When Al-doped tetragonal (P42/nmc) ZrO2 with Al on 6.25% of cation sites and compensating vacancies on 1.56% of O sites (epitaxially strained to the (111) plane of the polar phase at +3% biaxial strain, in its own lowest-energy orientation, single Zr30Al2O63 SQS) is calculated with r2SCAN+rVV10 (remark: this method missed its lab check; the tetragonal cell is distorted, and is tetragonal only on average), the energy difference ΔE w.r.t. the monoclinic (m) film is 5.1 meV per formula unit.
When Si:ZrO2 in the antipolar Pbca phase, 6.25 cation% Si (epitaxially strained to the (001) plane of the polar phase at +2% biaxial strain, in its own lowest-energy orientation, single Zr30Si2O64 SQS) is calculated with r2SCAN (remark: not checked against measurements), the energy difference ΔE w.r.t. the monoclinic (m) film is 110.0 meV per formula unit.
We ran r2SCAN+rVV10 on tetragonal Hf0.5Zr0.5O2:Si (P42/nmc, Si at 6.25% of cations) (epitaxially strained to the (001) plane of the polar phase at +2% biaxial strain, in its own lowest-energy orientation, single Hf15Zr15Si2O64 SQS) (remark: this method missed its lab check; the tetragonal cell is distorted, and is tetragonal only on average) and found that its energy difference ΔE w.r.t. the monoclinic (m) film is 32.5 meV per formula unit.
When tetragonal HfO2:Si (P42/nmc, Si at 6.25% of cations) (epitaxially strained to the (001) plane of the polar phase at +3% biaxial strain, in its own lowest-energy orientation, single Hf30Si2O64 SQS) is calculated with r2SCAN (remark: the same calculation in r2SCAN+rVV10 missed its lab check; the tetragonal cell is distorted, and is tetragonal only on average), the energy difference ΔE w.r.t. the monoclinic (m) film is 57.4 meV per formula unit.
We ran PBEsol on tetragonal ZrO2:Ge (P42/nmc, Ge at 6.25% of cations) (epitaxially strained to the (111) plane of the polar phase at +3% biaxial strain, in its own lowest-energy orientation, single Zr30Ge2O64 SQS) (remark: the same calculation in r2SCAN+rVV10 missed its lab check; the tetragonal cell is distorted, and is tetragonal only on average) and found that its energy difference ΔE w.r.t. the monoclinic (m) film is 5.0 meV per formula unit.
When antipolar orthorhombic (Pbca) ZrO2 with Y on 6.25% of the cation sites and compensating vacancies on 1.56% of the O sites (clamped to the polar phase's (111) plane at +3% biaxial strain, in its own lowest orientation, one quasi-random Zr30Y2O63 cell) is calculated with r2SCAN (remark: not checked against measurements), the energy difference ΔE w.r.t. the monoclinic (m) film is 44.6 meV per formula unit.
We ran PBEsol on Ge:Hf0.5Zr0.5O2 in the antipolar Pbca phase, 6.25 cation% Ge (epitaxially strained to the (111) plane of the polar phase at +3% biaxial strain, in its own lowest-energy orientation, single Hf15Zr15Ge2O64 SQS) (remark: not checked against measurements) and found that its energy difference ΔE w.r.t. the monoclinic (m) film is 77.7 meV per formula unit.
When HfO2 (polar orthorhombic Pca2₁) doped with Al on 6.25% of the cation sublattice and charge-balanced by vacancies on 1.56% of O sites (epitaxially strained to the (001) plane of the polar phase at +3% biaxial strain, in its own lowest-energy orientation, single Hf30Al2O63 SQS) is calculated with HSE06 on r2SCAN+rVV10 geometries (remark: not checked against measurements), the energy difference ΔE w.r.t. the monoclinic (m) film is 92.3 meV per formula unit.
We ran HSE06 on r2SCAN+rVV10 geometries on antipolar orthorhombic (Pbca) Hf0.5Zr0.5O2 with Ga on 6.25% of the cation sites and compensating vacancies on 1.56% of the O sites (clamped to the polar phase's (111) plane at +3% biaxial strain, in its own lowest orientation, one quasi-random Hf15Zr15Ga2O63 cell) (remark: not checked against measurements) and found that its energy difference ΔE w.r.t. the monoclinic (m) film is 48.7 meV per formula unit.